NbFeSe$_{2}$ [P2$_{1}$/c, No. 14] by vdW-DF-cx → electronic DOS in a window of about ±0.4 eV centered on the Fermi energy 0.553 states/eV per atom, spin polarization near E$_{F}$ -17.64 %, maximum local spin moment 2.051 μB